Calculated properties

Within HSE, LiB3 (P4/mbm) is found to have a computed least direct gap of 0.41 eV.

WCsF7 (Pa-3) was studied in r²SCAN, where its volume equals 16.7 Å³/atom.

CdSbO2Br (P2_1/m) was studied in r2SCAN+rVV10, where its magnetic moment equals 0.00 μB/atom.

KH4ClF4 (P4/nbm) was studied in r2SCAN+rVV10, where its formation energy equals -1.81 eV/atom.

Within r²SCAN, ScRbO2 (P6_3/mmc) is found to have a computed least direct gap of 4.44 eV.

Within GGA-PBEsol, ZrLi2Cs2Te4 (C2/m) is found to have a computed band gap of 0.27 eV.

Within r²SCAN, Cu2KS2 (I4/mmm) is found to have a spin polarisation of the current, negative for the minority spin of 0.0 %.

Within r2SCAN+rVV10, CsTlBi2S4 (R-3m) (remark: without LO-TO splitting) is found to have a highest zone-center phonon of 262 cm-1.

When BaSiO3 (monoclinic) is measured, the density is 4.4 g/cm³. BaSiO3 (Pnma) was studied in r2SCAN+rVV10, where its density equals 4.89 g/cm³, its energy above competing phases equals 75 meV/atom and its cohesive energy equals 6.32 eV/atom.

Bi3LiO4Br2 (Amm2) was studied in HSE, where its computed band gap equals 3.34 eV.

CuKH2 (R-3m) was studied in r2SCAN+rVV10, where its magnetic moment equals 0.00 μB/atom.

Within r²SCAN, Os2Zr (Fd-3m) is found to have a magnetic moment of 0.00 μB/atom.